Task: estimate the RPBE against the same mixture relaxed again result for hexagonal Bi3PtSr5 [P6_3/mcm, no. 193] (compare: mixture).
Answer: RPBE reaction energy for formation from the competing phases 27 meV atom⁻¹